Calculations on Sc₅As₄Se [Immm, orthorhombic] with r2SCAN meta-GGA yield a highest phonon energy ħω_max of 35 meV.
Calculations on CsCl-type CaHg [Pm-3m] with r2SCAN meta-GGA yield a highest phonon energy ħω_max of 23 meV.
With r2SCAN meta-GGA, we obtain for NiCu₃ [C2/m, monoclinic] a highest phonon energy ħω_max of 35 meV.
Calculations on holes in wurtzite CdTe [P63mc] with PBEsol on HSE06 bands + spin-orbit coupling yield a highest phonon energy ħω_max of 21 meV.
Calculations on TbCu4Al8 [I4/mmm] with r2SCAN meta-GGA yield a highest phonon energy ħω_max of 48 meV.
With PBEsol on HSE06 bands, we obtain for electrons in MgCo2O4 [Fd-3m] a highest phonon energy ħω_max of 86 meV.
Calculations on holes in α-quartz germanium dioxide with PBEsol on HSE06 bands + spin-orbit coupling (remark: At their thermal speed the carriers would travel less than 0.5 nm between collisions, so transport in bands, which the calculation assumes, doesn't hold) yield a highest phonon energy ħω_max of 118 meV.
With r2SCAN meta-GGA, we obtain for LaPt₂B [P6₂22, hexagonal] a highest phonon energy ħω_max of 78 meV.
Calculations on B20 PtAl [P213] with PBEsol + spin-orbit coupling yield a highest phonon energy ħω_max of 47 meV.
With PBEsol + spin-orbit coupling, we obtain for Bi₂InTe₄ [R3̄m, rhombohedral] a highest phonon energy ħω_max of 16 meV.
With PBEsol + spin-orbit coupling, we obtain for Pd₅Au₂In [I4/mmm, tetragonal] a highest phonon energy ħω_max of 26 meV.
With r2SCAN meta-GGA, we obtain for pentaniobium trisilicide [I4/mcm, tetragonal] a highest phonon energy ħω_max of 59 meV.
Calculations on D022 TaGa₃ with r2SCAN meta-GGA yield a highest phonon energy ħω_max of 30 meV.
Calculations on HfRuIrIn [F4̄3m, cubic] with r2SCAN meta-GGA yield a highest phonon energy ħω_max of 28 meV.
Calculations on electrons in ZB indium phosphide with PBEsol on HSE06 bands yield a highest phonon energy ħω_max of 42 meV.
With PBEsol + spin-orbit coupling, we obtain for YTaB₄ [P6/mmm, hexagonal] a highest phonon energy ħω_max of 100 meV.
With r2SCAN meta-GGA, we obtain for TmCuAs₂ [P4/nmm, tetragonal] a highest phonon energy ħω_max of 27 meV.
With r2SCAN meta-GGA, we obtain for Ti₂AlC [R3m, rhombohedral] a highest phonon energy ħω_max of 85 meV.
With r2SCAN meta-GGA, we obtain for V₃GeC [Cmcm, orthorhombic] a highest phonon energy ħω_max of 90 meV.
Calculations on Zr₅Sb₃As [P6₃/mcm, hexagonal] with r2SCAN meta-GGA yield a highest phonon energy ħω_max of 33 meV.
With r2SCAN meta-GGA, we obtain for Mg₂Zr₃Pd₃ [P6₃/mcm, hexagonal] a highest phonon energy ħω_max of 50 meV.
With r2SCAN meta-GGA, we obtain for Heusler YCu2In [Fm-3m] a highest phonon energy ħω_max of 24 meV.
Calculations on electrons in Al₄Sb₃As [P4̄3m, cubic] with PBEsol on HSE06 bands + spin-orbit coupling yield a highest phonon energy ħω_max of 43 meV.
Calculations on η-TiNi₃ [P6₃/mmc, hexagonal] with r2SCAN meta-GGA yield a highest phonon energy ħω_max of 38 meV.